compound, space group, theory, remark, result
MgCd₂S₃, Imm2, r²SCAN, signs depend on the cell's orientation, second-harmonic generation coefficient d31 -9.08 pm/V; second-harmonic generation coefficient d32 8.99 pm/V; second-harmonic generation coefficient d33 0.14 pm/V
Na₂CdSnS₄, I4̄, r²SCAN, signs depend on the cell's orientation, second-harmonic generation coefficient d14 9.19 pm/V; second-harmonic generation coefficient d31 0.93 pm/V
InSbS, Cm, r²SCAN, signs depend on the cell's orientation, second-harmonic generation coefficient d33 58.8 pm/V; second-harmonic generation coefficient d11 46.1 pm/V; second-harmonic generation coefficient d31 20.8 pm/V; second-harmonic generation coefficient d13 -15.2 pm/V; second-harmonic generation coefficient d32 -10.2 pm/V; second-harmonic generation coefficient d12 -10.0 pm/V
Ca2ZnMoN4, Pmn21, r²SCAN, signs depend on the cell's orientation, second-harmonic generation coefficient d33 -7.14 pm/V; second-harmonic generation coefficient d32 4.06 pm/V; second-harmonic generation coefficient d31 2.79 pm/V